With r²SCAN, we obtain for Ta5W [P-3m1, #164] (P = 8 GPa) a relative volume change of -3.374 %.

With r²SCAN, we obtain for HfTe [P-6m2, #187] (P = 2 GPa) a relative volume change of -1.826 %.

With r²SCAN+D3(BJ), we obtain for Zr3S5Te [P3m1, #156] (P = 3 GPa) a relative volume change of -7.065 %.

With HSE06, we obtain for CdIn2SiN4 [I-42m, #121] (P = 10 GPa) a relative volume change of -5.266 %.

Calculations on ordered PtSe1.5Te0.5 [P3m1, #156] (P = 1 GPa) with r²SCAN+D3(BJ) yield a relative volume change of -2.550 %.

With r²SCAN, we obtain for ScNiF6 [R-3] (at 6 GPa) a relative volume change of -13.66 %.

With r²SCAN, we obtain for Ca2LaNbO6 [R3, #146] (P = 8 GPa) a relative volume change of -5.874 %.

With r²SCAN+D3(BJ), we obtain for Hf2TiSe3Te3 [P3m1, #156] (P = 0.5 GPa) a relative volume change of -1.695 %.

With r²SCAN, we obtain for CuPS3 [P42/mnm, #136] (P = 4 GPa) a relative volume change of -10.66 %.

With r²SCAN, we obtain for GaB2P2Sb [P3m1, #156] (P = 5 GPa) a relative volume change of -4.132 %.

With r²SCAN, we obtain for CuAu-ordered GaAlN2 [P-4m2] (at 2.5 GPa) a relative volume change of -1.193 %.

Calculations on Cs2Ba2AsSb [P4mm] (at 0.5 GPa) with r²SCAN yield a relative volume change of -3.372 %.

Calculations on ordered Ga0.5Al0.5P [R3m, #160] (P = 4.5 GPa) with r²SCAN yield a relative volume change of -4.458 %.

Calculations on TiCoAgCu [P4mm, #99] (P = 8 GPa) with r²SCAN yield a relative volume change of -4.812 %.

Calculations on ordered ZnS0.8Te0.2 [R3m, #160] (P = 1.5 GPa) with HSE06 yield a relative volume change of -2.118 %.

With r²SCAN, we obtain for In3Al3NP5 [P3m1, #156] (P = 1.5 GPa) a relative volume change of -1.684 %.

Calculations on Si2CGe [P-4m2, #115] (P = 2.5 GPa) with r²SCAN yield a relative volume change of -1.925 %.

With r²SCAN, we obtain for InGa5P3Sb3 [P3m1] (at 1 GPa) a relative volume change of -1.586 %.

Calculations on In2AsN [P4/mmm, #123] (P = 4 GPa) with r²SCAN yield a relative volume change of -3.670 %.

With HSE06, we obtain for CaIn2SnO6 [R3, #146] (P = 6 GPa) a relative volume change of -3.485 %.

Calculations on InGaAl2N4 [R-3m, #166] (P = 20 GPa) with r²SCAN yield a relative volume change of -6.861 %.

With r²SCAN, we obtain for B3As2Sb [I-4m2, #119] (P = 5 GPa) a relative volume change of -3.597 %.

Calculations on Rh5Co [P4/mmm, #123] (P = 6 GPa) with PBEsol yield a relative volume change of -2.036 %.

With r²SCAN, we obtain for ordered AlP0.2Sb0.8 [R3m, #160] (P = 4.5 GPa) a relative volume change of -6.319 %.